Relaxed structures from a DFT study of the P vacancy at the P core of the 30° Shockley partial in InP (F-43m)

They can include metastable forms and reference structures, such as a clean host or a free molecule. Learned potentials proposed many of the starting structures, and made any amorphous part.

The defect in the dipole's cell (In288P287, charge -2, net moment 1 μB), relaxed in r2SCAN:
575
Lattice="22.3452 -20.4671 0.9988 21.172 20.4671 -0.9253 0 0 16.707" pbc="T T T"
P 13.007 9.771 -0.409
In 27.555 7.244 -0.256
P 27.527 9.8 -0.254
In 15.432 10.621 -0.278
In 29.917 10.703 -0.343
P 17.889 6.377 -0.232
P 25.15 6.383 -0.196
In 20.306 7.221 -0.195
P 20.286 9.778 -0.206
In 22.701 10.632 -0.201
P 15.466 13.186 -0.248
P 22.707 13.186 -0.157
In 17.891 14.039 -0.169
In 25.118 14.048 -0.194
In 25.219 3.826 -0.138
P 17.965 16.598 -0.072
P 25.148 16.594 -0.1
In 20.394 17.467 -0.048
P 13.344 -0.443 0.064
In 27.996 -2.983 0.231
In 13.474 -2.976 0.278
In 11.124 -6.321 0.425
P 11.078 -3.782 0.386
P 32.975 -3.747 0.368
In 32.949 -6.331 0.483
P 8.742 -7.227 0.623
In 6.372 -2.979 0.76
In 35.415 -2.928 0.852
P 6.44 -0.444 1.022
In 4.113 0.438 0.995
P 42.959 -0.441 1.11
In 40.569 0.423 1.174
P 35.616 -0.394 1.284
P 4.432 2.983 1.258
In 6.922 3.726 1.312
P 6.941 6.317 1.425
In 35.924 3.9 1.52
P 35.965 6.453 1.555
In 9.368 7.166 1.606
P 11.887 2.92 1.737
P 33.52 3.134 1.689
In 31.147 7.315 1.701
P 31.128 9.86 1.727
In 11.795 10.656 1.66
P 9.773 -0.525 1.819
In 14.284 3.809 1.844
P 14.245 6.375 1.761
P 28.766 6.398 1.826
In 16.664 7.22 1.848
P 16.655 9.782 1.822
In 26.314 10.637 1.843
P 19.173 2.971 1.943
In 28.827 3.837 1.886
P 21.523 6.372 1.9
In 23.934 7.224 1.892
P 23.905 9.779 1.885
In 19.075 10.631 1.881
P 19.094 13.19 1.923
P 26.307 13.187 1.885
In 21.512 14.048 1.94
P 31.265 -0.454 1.976
P 26.43 2.972 1.954
In 21.586 3.816 1.962
P 21.57 16.604 2.038
In 23.988 17.476 2.007
P 16.897 -0.426 2.129
P 24.177 -0.445 2.1
In 12.076 0.375 2.134
In 19.301 0.418 2.105
In 26.575 0.416 2.066
P 21.926 -3.84 2.249
P 19.531 -17.483 2.302
In 21.944 -16.625 2.257
P 22.01 -14.065 2.34
In 24.431 -13.222 2.346
P 19.581 -7.236 2.345
In 21.993 -6.395 2.333
In 17.068 -2.974 2.273
In 24.339 -2.997 2.262
In 33.506 0.667 2.333
In 17.199 -13.184 2.397
P 24.449 -10.66 2.373
P 17.199 -10.631 2.417
In 19.608 -9.791 2.372
In 26.875 -9.827 2.418
P 26.86 -7.263 2.382
In 14.73 -6.375 2.426
P 14.675 -3.827 2.371
P 29.234 -3.846 2.352
In 31.652 -2.954 2.392
In 12.353 -9.731 2.535
P 12.31 -7.172 2.536
In 29.281 -6.406 2.457
In 9.91 -2.939 2.514
P 31.731 -10.713 2.558
P 34.163 -7.23 2.598
In 7.537 -6.413 2.731
In 36.597 -6.404 2.828
P 7.551 -3.884 2.813
P 36.657 -3.842 2.922
In 39.106 -3.008 3.023
P 2.973 -0.432 3.112
In 7.819 0.406 3.066
P 39.366 -0.457 3.245
In 0.59 0.43 3.172
In 36.977 0.38 3.354
P 8.109 2.943 3.468
P 37.095 2.967 3.572
P 10.584 6.305 3.734
In 34.765 7.305 3.653
In 10.572 3.712 3.753
In 32.379 3.999 3.804
P 32.342 6.528 3.793
In 12.997 7.203 3.829
P 13.007 9.782 3.772
In 29.925 10.67 3.836
P 17.888 6.371 3.948
In 27.556 7.242 3.918
P 27.524 9.795 3.922
In 15.431 10.633 3.9
P 15.456 13.198 3.93
P 15.527 2.965 3.964
P 30.036 2.972 3.961
In 17.946 3.811 4.021
In 25.215 3.821 4.034
P 25.152 6.378 3.978
In 20.306 7.219 3.985
P 20.286 9.778 3.971
In 22.701 10.633 3.977
P 22.711 13.19 4.021
In 17.882 14.042 4.013
In 25.123 14.052 3.986
In 30.124 0.391 4.103
P 22.813 2.966 4.056
P 17.943 16.601 4.119
P 25.17 16.609 4.081
In 20.367 17.466 4.135
P 27.735 -0.455 4.19
P 20.567 -0.439 4.177
In 15.644 0.412 4.207
In 22.962 0.413 4.174
P 23.137 -17.476 4.345
In 25.569 -16.625 4.344
In 20.708 -2.991 4.329
P 13.221 -0.431 4.324
In 18.318 -16.627 4.398
P 25.636 -14.064 4.44
In 20.8 -13.212 4.432
P 23.21 -7.249 4.428
In 18.367 -6.39 4.432
P 25.566 -3.855 4.369
P 18.308 -3.838 4.35
In 27.984 -2.999 4.414
P 18.389 -14.063 4.472
In 28.074 -13.246 4.496
P 20.814 -10.651 4.458
P 28.098 -10.673 4.517
In 15.993 -9.787 4.514
In 23.231 -9.808 4.457
P 15.963 -7.239 4.492
In 25.631 -6.413 4.458
P 32.989 -3.733 4.542
In 13.454 -2.975 4.454
P 13.582 -10.615 4.589
In 30.524 -9.815 4.625
P 30.535 -7.235 4.565
In 11.11 -6.332 4.655
In 32.954 -6.32 4.657
P 11.041 -3.761 4.674
P 8.734 -7.254 4.806
In 6.417 -3.011 4.93
In 35.456 -2.968 5.022
P 6.631 -0.454 5.15
In 33.592 0.662 5.132
In 4.232 0.431 5.188
P 42.878 -0.441 5.306
In 40.492 0.429 5.38
P 4.429 2.988 5.44
P 35.836 -0.467 5.487
In 6.87 3.833 5.518
P 6.927 6.393 5.615
In 35.948 3.913 5.675
P 35.968 6.464 5.731
In 9.367 7.199 5.79
In 11.796 10.669 5.839
P 11.835 2.884 5.926
P 33.562 3.114 5.863
P 14.229 6.353 5.942
In 31.139 7.306 5.903
P 31.128 9.844 5.915
In 14.266 3.783 6.025
In 28.814 3.834 6.029
P 28.757 6.392 6.001
In 16.654 7.21 6.023
P 16.648 9.774 5.997
In 26.313 10.627 6.02
P 19.194 2.972 6.119
P 26.418 2.968 6.127
In 21.603 3.818 6.139
P 21.529 6.374 6.077
In 23.94 7.222 6.067
P 23.904 9.777 6.062
In 19.07 10.624 6.057
P 19.092 13.183 6.096
P 26.3 13.177 6.066
In 21.509 14.044 6.115
P 16.977 -0.44 6.248
P 31.469 -0.381 6.18
In 19.364 0.42 6.249
P 21.565 16.601 6.207
In 23.978 17.476 6.179
P 24.151 -0.452 6.284
In 26.538 0.413 6.263
In 21.927 -16.619 6.436
P 21.925 -3.844 6.431
In 17.098 -2.99 6.432
In 24.337 -3.004 6.443
P 19.511 -17.478 6.48
P 22.003 -14.059 6.518
In 24.424 -13.21 6.527
P 19.579 -7.239 6.525
In 21.992 -6.4 6.512
P 14.712 -3.861 6.502
P 29.26 -3.822 6.526
In 12.093 0.383 6.511
In 17.206 -13.185 6.572
P 17.199 -10.633 6.599
P 24.449 -10.649 6.55
In 19.61 -9.794 6.551
In 26.877 -9.816 6.598
P 26.87 -7.25 6.559
In 14.754 -6.41 6.587
In 29.293 -6.388 6.634
In 31.681 -2.908 6.568
P 31.73 -10.689 6.739
In 12.374 -9.812 6.695
P 12.356 -7.271 6.681
P 34.161 -7.22 6.777
In 7.533 -6.445 6.915
In 9.925 -3.094 6.901
In 36.595 -6.402 7.019
P 7.526 -3.905 7.018
P 36.645 -3.843 7.13
In 39.085 -2.99 7.214
P 2.97 -0.429 7.243
In 0.587 0.434 7.31
In 7.658 0.445 7.313
P 39.305 -0.437 7.472
In 36.915 0.462 7.609
P 8.085 2.966 7.622
P 9.926 -0.625 7.74
P 37.094 3.021 7.762
In 34.758 7.294 7.841
P 10.576 6.314 7.909
P 13.006 9.784 7.947
In 10.565 3.727 7.955
In 32.362 3.913 7.956
P 32.35 6.465 7.966
In 12.995 7.207 8.009
In 29.912 10.653 8.018
P 15.559 2.97 8.132
P 29.997 3.002 8.129
P 17.896 6.384 8.122
In 27.551 7.225 8.1
P 20.286 9.781 8.148
P 27.516 9.778 8.101
In 15.434 10.627 8.079
P 15.466 13.191 8.107
In 30.175 0.453 8.21
P 22.817 2.966 8.24
In 17.968 3.829 8.191
In 25.22 3.82 8.216
P 25.146 6.375 8.158
In 20.314 7.225 8.16
In 22.7 10.63 8.155
P 22.701 13.185 8.198
In 17.891 14.042 8.188
In 25.111 14.04 8.167
P 27.782 -0.438 8.339
P 17.961 16.6 8.285
P 25.131 16.591 8.256
In 20.387 17.468 8.315
P 13.526 -0.492 8.428
P 20.557 -0.437 8.366
In 15.859 0.431 8.352
In 22.953 0.411 8.363
P 23.128 -17.474 8.518
In 25.556 -16.619 8.526
P 18.304 -3.839 8.533
P 25.577 -3.849 8.547
In 20.706 -2.99 8.508
In 18.33 -16.614 8.588
P 25.631 -14.059 8.617
In 20.803 -13.207 8.616
P 20.818 -10.647 8.639
In 23.235 -9.805 8.64
P 23.215 -7.246 8.608
In 18.363 -6.393 8.614
In 25.637 -6.41 8.638
In 13.552 -3.044 8.616
In 27.995 -2.985 8.584
P 18.391 -14.053 8.655
In 28.061 -13.225 8.7
P 28.093 -10.659 8.705
In 15.984 -9.796 8.696
P 15.959 -7.245 8.679
P 30.53 -7.234 8.746
P 32.975 -3.742 8.722
P 13.57 -10.619 8.798
In 30.522 -9.811 8.811
In 11.181 -6.557 8.827
In 32.95 -6.324 8.838
P 11.228 -4.047 8.825
P 8.741 -7.279 8.983
In 6.357 -3.013 9.121
In 35.416 -2.925 9.206
P 6.394 -0.456 9.305
In 4.063 0.455 9.391
P 42.947 -0.441 9.486
In 40.559 0.426 9.538
P 35.616 -0.39 9.638
P 4.409 2.996 9.62
In 6.87 3.81 9.712
P 6.926 6.373 9.8
In 35.924 3.9 9.877
P 35.964 6.452 9.918
P 9.982 -0.638 9.986
P 33.519 3.134 10.046
In 9.367 7.183 9.982
In 11.795 10.661 10.02
P 11.897 2.911 10.073
P 14.246 6.375 10.114
In 31.145 7.304 10.062
P 31.128 9.848 10.095
In 14.303 3.812 10.191
In 28.826 3.833 10.243
P 28.763 6.393 10.185
In 16.667 7.223 10.201
In 23.94 7.228 10.247
P 16.655 9.784 10.177
P 23.909 9.783 10.24
In 19.076 10.632 10.237
In 26.318 10.639 10.197
P 26.314 13.189 10.238
P 31.262 -0.453 10.332
P 19.19 2.976 10.3
P 26.429 2.97 10.31
In 21.598 3.823 10.317
P 21.529 6.379 10.256
P 19.095 13.191 10.278
In 21.513 14.047 10.299
In 12.271 0.388 10.442
In 26.575 0.414 10.422
P 21.573 16.603 10.395
In 23.992 17.473 10.377
P 16.991 -0.436 10.481
P 24.176 -0.445 10.459
In 19.373 0.424 10.457
In 21.938 -16.622 10.624
P 21.928 -3.839 10.609
In 17.108 -2.987 10.626
In 24.341 -2.998 10.618
P 19.526 -17.479 10.661
P 22.006 -14.062 10.7
In 24.429 -13.22 10.716
P 24.447 -10.658 10.734
In 19.608 -9.792 10.729
P 26.858 -7.263 10.745
P 19.581 -7.236 10.705
In 21.993 -6.395 10.689
P 14.727 -3.866 10.719
P 29.231 -3.845 10.708
In 31.65 -2.953 10.747
In 33.505 0.667 10.689
In 17.199 -13.185 10.755
P 17.198 -10.632 10.78
In 26.874 -9.828 10.794
In 14.753 -6.411 10.779
In 29.279 -6.404 10.816
In 9.994 -3.101 10.827
P 31.729 -10.701 10.919
In 12.371 -9.793 10.921
P 12.351 -7.248 10.962
P 34.162 -7.226 10.954
In 7.545 -6.414 11.083
In 36.596 -6.403 11.184
P 7.577 -3.876 11.152
P 36.655 -3.841 11.277
In 7.825 0.371 11.256
In 39.103 -3.009 11.381
P 2.983 -0.44 11.503
In 0.598 0.429 11.541
P 39.36 -0.458 11.606
In 36.973 0.38 11.712
P 8.152 2.892 11.761
P 37.093 2.966 11.93
In 34.769 7.299 12.024
In 10.612 3.675 12.137
P 10.589 6.276 12.084
P 13.006 9.771 12.125
In 32.379 3.999 12.162
P 32.344 6.527 12.154
In 12.997 7.19 12.191
In 29.927 10.7 12.195
P 15.536 2.968 12.312
P 30.036 2.973 12.319
P 17.892 6.377 12.301
P 25.157 6.386 12.334
In 20.309 7.225 12.34
In 27.56 7.254 12.274
P 20.292 9.783 12.326
P 27.531 9.809 12.278
In 15.428 10.627 12.257
In 22.708 10.64 12.334
P 15.455 13.194 12.284
In 25.14 14.064 12.346
P 22.817 2.972 12.414
In 17.951 3.82 12.374
In 25.218 3.828 12.39
P 22.726 13.197 12.375
In 17.881 14.039 12.369
P 25.213 16.617 12.427
P 27.732 -0.453 12.549
In 15.725 0.421 12.53
In 22.969 0.418 12.539
In 30.121 0.392 12.459
P 17.945 16.597 12.474
In 20.371 17.462 12.492
P 13.342 -0.448 12.591
P 20.576 -0.433 12.557
P 23.141 -17.477 12.706
In 25.576 -16.635 12.73
P 25.564 -3.852 12.729
P 18.312 -3.834 12.724
In 20.712 -2.986 12.691
In 18.316 -16.625 12.758
P 18.386 -14.061 12.831
P 25.638 -14.072 12.807
In 20.797 -13.21 12.792
P 20.811 -10.649 12.817
In 23.228 -9.806 12.816
P 23.208 -7.246 12.787
In 18.37 -6.387 12.794
In 25.629 -6.41 12.818
In 13.462 -2.993 12.761
In 27.982 -2.997 12.771
In 28.081 -13.27 12.908
P 28.1 -10.691 12.891
In 15.995 -9.782 12.88
P 15.968 -7.234 12.868
P 30.533 -7.238 12.922
P 32.987 -3.735 12.897
P 13.591 -10.624 12.986
In 30.521 -9.818 12.99
In 11.107 -6.279 13.021
In 32.951 -6.322 13.014
P 11.041 -3.705 13.054
P 8.738 -7.22 13.168
In 6.463 -2.966 13.298
In 35.454 -2.971 13.378
P 6.81 -0.439 13.481
In 4.373 0.393 13.533
In 33.59 0.66 13.488
P 42.88 -0.446 13.665
In 40.494 0.427 13.737
P 35.832 -0.47 13.843
P 4.474 2.956 13.795
In 6.961 3.661 13.92
In 35.949 3.909 14.035
P 6.96 6.271 13.984
P 35.973 6.459 14.098
In 9.371 7.164 14.147
P 33.562 3.112 14.219
In 11.792 10.655 14.192
P 11.809 2.721 14.267
P 14.215 6.302 14.29
In 31.14 7.325 14.258
P 16.643 9.757 14.35
P 31.129 9.867 14.271
In 14.211 3.707 14.373
In 28.815 3.843 14.384
P 21.535 6.382 14.431
P 28.761 6.403 14.356
In 16.634 7.187 14.376
In 23.947 7.239 14.421
P 23.924 9.797 14.417
In 19.064 10.616 14.41
In 26.333 10.671 14.375
P 19.094 13.178 14.449
P 26.348 13.227 14.42
P 31.468 -0.383 14.534
P 19.19 2.977 14.475
P 26.421 2.974 14.483
In 21.6 3.824 14.494
In 21.512 14.042 14.467
In 24.002 17.47 14.524
P 16.947 -0.426 14.632
In 19.34 0.423 14.621
In 26.537 0.418 14.622
P 21.581 16.599 14.557
P 24.149 -0.446 14.65
In 11.86 0.065 14.663
P 19.514 -17.48 14.835
In 21.93 -16.622 14.796
P 21.922 -3.839 14.794
In 17.069 -2.979 14.791
In 24.335 -2.998 14.801
P 22.003 -14.061 14.874
In 17.205 -13.18 14.931
In 24.424 -13.213 14.887
P 24.449 -10.652 14.906
In 19.609 -9.787 14.909
P 26.869 -7.253 14.916
P 19.578 -7.233 14.888
In 14.741 -6.364 14.947
In 21.99 -6.394 14.87
P 14.675 -3.819 14.873
P 29.259 -3.823 14.881
In 31.68 -2.909 14.922
P 17.2 -10.627 14.963
In 26.877 -9.82 14.96
In 29.291 -6.39 14.99
P 31.73 -10.716 15.091
In 12.363 -9.755 15.064
P 12.338 -7.207 15.057
P 34.159 -7.231 15.13
In 9.964 -2.392 15.161
In 7.574 -6.304 15.273
In 36.592 -6.408 15.372
P 7.667 -3.758 15.376
P 36.644 -3.848 15.483
In 39.085 -2.995 15.567
P 3.014 -0.438 15.559
In 0.628 0.429 15.646
P 39.304 -0.441 15.824
In 8.164 0.045 15.869
In 36.915 0.458 15.963
P 8.199 2.731 16.007
P 37.096 3.015 16.117
In 34.756 7.312 16.195
In 10.592 3.679 16.287
In 32.363 3.919 16.308
P 10.592 6.277 16.253
P 32.352 6.473 16.316
In 12.998 7.191 16.353
P 15.531 2.967 16.486
P 30 3.006 16.482
In 17.942 3.82 16.541
In 30.177 0.457 16.563
P 22.814 2.969 16.594
P 20.533 -0.432 16.737
P 27.785 -0.436 16.693
In 15.709 0.419 16.7
In 22.935 0.414 16.724
P 23.149 -17.479 16.866
In 18.331 -16.617 16.941
In 25.586 -16.637 16.87
P 18.282 -3.825 16.893
P 25.578 -3.846 16.9
In 20.688 -2.985 16.866
P 18.393 -14.056 17.008
P 25.642 -14.073 16.964
In 28.086 -13.268 17.037
In 20.803 -13.207 16.968
P 20.819 -10.647 16.992
In 23.234 -9.803 16.991
P 15.945 -7.219 17.037
P 23.216 -7.245 16.961
In 18.353 -6.38 16.971
In 25.636 -6.405 16.989
P 28.1 -10.691 17.05
P 13.566 -10.598 17.148
In 15.979 -9.772 17.051
P 30.531 -7.244 17.097
In 30.522 -9.824 17.158
